Formula, System, Theory, Remark, Result
(2×1) reconstruction of clean Si(001), "band of the Ge-Si stretch of SiH bonded to two Cl and Ge (mixed with the motion of the slab's own bonds; one mode per cell) at the reacting site after the step SiH2Cl2(g) → SiHCl2* + H* (at the two atoms of one dimer (bare Si and bare Ge)), supercell cross-section 2.4 nm²", GGA-PBEsol, "not checked against measurements; the product may have lower forms; rough, from few k-points", "infrared intensity (per cell, summed over both in-plane directions) 0.1 km/mol"
"hydroxylated α-cristobalite SiO2(101) (single silanols, 4.9 OH/nm²)", "band of the Si-O stretch of O bonded to Hf and Si (one mode per cell) at the reacting site after the step O-H* + Hf(NEtMe)4 → O-Hf(NEtMe)3* + HNEtMe, supercell cross-section 1.6 nm²", r²SCAN+rVV10, not checked against measurements; the product may have lower forms, "infrared intensity (per cell, field normal to the surface) 73 km/mol"
hydroxylated m-HfO2(-111) with 2.3 terminal and 2.3 bridging OH groups per nm², "band of the bend of OH bonded to two Hf (the 2nd highest in wavenumber of 5 such; one mode per cell) at the reacting site after the step O-HfCl3* + H2O → O-HfCl2(OH)* + HCl (earlier: HfCl4 binds at O-H and loses Cl as HCl), supercell cross-section 1.3 nm²", GGA-PBEsol, not checked against measurements; the product may have lower forms, "infrared intensity (per cell, field normal to the surface) 78 km/mol"
surface-hydroxylated α-Al2O3(0001) with bridge-bonded OH at an areal density of 15.3 nm⁻², "band of the O-H stretch of hydrogen-bonded OH bonded to two Al (the higher in wavenumber of 2 such; 2 modes per cell) at the reacting site after the step O-H* + O-MoF5* → (O)2MoF4* + HF (earlier: MoF6 binds at O-H and loses F as HF), supercell cross-section 1.4 nm²", r²SCAN+rVV10, not checked against measurements; the product may have lower forms, "infrared intensity (per cell, field normal to the surface) 53 km/mol"
"AlN(0001), with NH2 on three in four of the top Al atoms and NH3 on the rest", "band of the rock of NH2 bonded to Al (the 3rd highest in wavenumber of 3 such; 2 modes per cell), 1.0 nm² cell", GGA-PBEsol, "not checked against measurements; the slab has an unscreened polarization field; rough, from few k-points", "infrared intensity (per cell, summed over both in-plane directions) 460 km/mol"
β-Si3N4(0001) with surface densities of 6.0 nm⁻² for NH2 and 6.0 nm⁻² for NH, "band of the scissor of NH2 bonded to Si (2 modes per cell) at the reacting site after the step N-H* + Si(nPr)Cl3 → N-Si(nPr)Cl2* + HCl, supercell cross-section 1.5 nm²", GGA-PBEsol, "not checked against measurements; the product may have lower forms; rough, from few k-points", "infrared intensity (per cell, summed over both in-plane directions) 8.3 km/mol"
otherwise H-covered Ge(110), "band of the bend of GeH bonded to three Ge (6 modes per cell) at the reacting site after the step Si2H6(g) → Si2H5* + H* (at two bonded surface atoms (bare Ge and bare Ge)), 1.4 nm² cell", r²SCAN+rVV10, "not checked against measurements; this method's intensities are noisy on Si and Ge, and weak ones by twofold or more; the product may have lower forms", "infrared intensity (per cell, field normal to the surface) 2.7 km/mol"
bare GaAs(110), "band of the Ga-Cl stretch of Cl bonded to Ga (one mode per cell) at the reacting site after the step HfCl4 → HfCl3* + Cl*, supercell cross-section 1.4 nm²", r²SCAN+rVV10, not checked against measurements; the product may have lower forms, "infrared intensity (per cell, field normal to the surface) 4.7 km/mol"
pristine Co(0001), "band of the twist of CH2 bonded to C and S (mixed with the rock of CH3 bonded to C; the lower in wavenumber of 2 such; one mode per cell) at the reacting site after the step EtSH → SEt* + H* (EtSH dissociates at a bond to H), supercell cross-section 0.8 nm²", r²SCAN+rVV10, not checked against measurements; the product may have lower forms, "infrared intensity (per cell, field normal to the surface) 0.0 km/mol"